Computed values

| formula | system | functional | remark | result |
|---|---|---|---|---|
| amorphous SiO₂ with 4.1 OH groups/nm² | B atom (in BHO; bonded to O, and to 2 O of the surface) of the adsorbed product of the step O-H* + O-B(OH)2* → (O)2B(OH)* + H2O (earlier: BCl3 binds at O-H and loses Cl as HCl, then H2O replaces the grafted group's Cl with OH, releasing HCl (twice)), coverage 0.69 per nm² | HSE06 ΔSCF on r2SCAN+rVV10 geometries | not checked against measurements; one small patch, and a learned potential made the glass; the surface is metastable, as it has a lower form; the product may have lower forms | core-level B 1s binding-energy shift (relative to B bonded to 3 Cl in gaseous BCl3) -0.86 eV |
| atomic iodine on the aluminum/rhodium-terminated RhAl(110) surface precovered with chlorine at 6.9 atoms/nm² | 1.01 nm² cell | rev-vdW-DF2 | - | net Bader charge on the adsorbate -0.35 e; work function change on adsorption -0.01 eV; highest harmonic wavenumber of the adsorbate 116 cm-1 |
| the gas-phase ion-pair formation e⁻ + CrO2Et2 → Cr(O)Et2⁺ (rearranged) + O⁻ + e⁻ | - | B2GP-PLYP-D3(BJ)//ωB97X-D3(BJ) | not checked against measurements; the double hybrid and the other functionals disagree; spin-contaminated | thermochemical threshold energy at 0 K 12.32 eV |
| β-gallia | pair made of a Li atom occupying a Ga lattice site and a Sn atom occupying a Ga lattice site, charge 0, spin 1/2, on the Ga site with 6 O at a mean 2.00 Å and the Ga site with 6 O at a mean 2.00 Å, about C1 symmetry, nucleus: Ga with 6 O at 1.93 to 2.05 Å, 2.05 Å from the atom with the most spin | r2SCAN on HSE06 geometries | - | quadrupole coupling eQVzz/h of ⁶⁹Ga 17.1 MHz; net spin on the atom (in its Voronoi cell) -0.007 electrons |